{"compound": "Ti6C2O", "space_group": "P42/mnm", "method": "r2SCAN", "lattice parameter along the a axis [angstrom]": 4.989, "unit-cell parameter c [angstrom]": 9.232, "density [g/cc]": 4.729, "average nearest-neighbor distance ⟨d_NN⟩ [angstrom]": 2.093, "minimum atomic pair distance r_min [angstrom]": 2.089}
{"compound": "delafossite copper gallium oxide", "space_group": "R-3m", "system": "Bi_Ga, Bi doping level: 7.69%", "method": "HSE06", "lattice parameter along the a axis [angstrom]": 3.034, "unit-cell parameter c [angstrom]": 17.16, "mean dopant–neighbour distance over the 6 closest atoms [angstrom]": 2.292, "relative change in volume per atom [%]": 3.773}
{"compound": "RhInF6", "space_group": "R-3", "system": "Ru_Rh, 1/4 substitution", "method": "r2SCAN", "lattice parameter along the a axis [angstrom]": 5.054, "unit-cell parameter c [angstrom]": 14.22, "mean dopant–neighbour distance over the 6 closest atoms [angstrom]": 1.996, "relative change in volume per atom [%]": 0.625}
{"compound": "Si2SSe3", "space_group": "Cm", "system": "Sb substituting for Si, 25% Sb", "method": "r2SCAN+D3(BJ)", "lattice parameter along the a axis [angstrom]": 11.29, "lattice parameter b [angstrom]": 6.010, "unit-cell parameter c [angstrom]": 5.953, "mean dopant–neighbour distance over the 4 closest atoms [angstrom]": 2.586, "relative change in volume per atom [%]": 4.659}
{"compound": "lead palladium oxide (PbPdO2)", "space_group": "Imma", "system": "Cr_Pd, 1/8 substitution", "method": "r2SCAN", "lattice parameter along the a axis [angstrom]": 5.465, "lattice parameter b [angstrom]": 9.418, "unit-cell parameter c [angstrom]": 4.725, "mean dopant–neighbour distance over the 4 closest atoms [angstrom]": 1.988, "relative change in volume per atom [%]": -0.151}
{"compound": "V2Mo2S7Se", "space_group": "P1", "system": "P_S (site 1 of 7), 1/14 substitution", "method": "r2SCAN+D3(BJ)", "lattice parameter along the a axis [angstrom]": 3.205, "lattice parameter b [angstrom]": 5.567, "unit-cell parameter c [angstrom]": 12.43, "mean dopant–neighbour distance over the 3 closest atoms [angstrom]": 2.295, "relative change in volume per atom [%]": 0.700}
{"compound": "Pb2SO4F2", "space_group": "C2/c", "system": "Se_F, 1/8 substitution", "method": "HSE06", "lattice parameter along the a axis [angstrom]": 14.82, "lattice parameter b [angstrom]": 4.617, "unit-cell parameter c [angstrom]": 8.796, "mean dopant–neighbour distance over the 4 closest atoms [angstrom]": 2.967, "relative change in volume per atom [%]": 8.909}
{"compound": "ZrV3C4", "space_group": "R-3m", "method": "r2SCAN", "lattice parameter along the a axis [angstrom]": 3.039, "unit-cell parameter c [angstrom]": 29.63}
{"compound": "InAgFr2Cl6", "space_group": "Fm-3m", "method": "r2SCAN", "lattice parameter along the a axis [angstrom]": 10.58}
{"compound": "Rh", "space_group": "Fm-3m", "method": "r2SCAN", "lattice parameter along the a axis [angstrom]": 11.40, "measured": "a = 3.8 Å (cubic close packed, electrolytically deposited)"}
{"compound": "indium monosulfide (InS)", "space_group": "Pnnm", "system": "Y_In, 1/16 substitution", "method": "HSE06", "lattice parameter along the a axis [angstrom]": 4.529, "lattice parameter b [angstrom]": 10.93, "unit-cell parameter c [angstrom]": 3.988, "mean dopant–neighbour distance over the 4 closest atoms [angstrom]": 2.728, "relative change in volume per atom [%]": -3.377}
{"compound": "ZnVSrF6", "space_group": "P312", "method": "r2SCAN", "lattice parameter along the a axis [angstrom]": 5.387, "unit-cell parameter c [angstrom]": 5.180}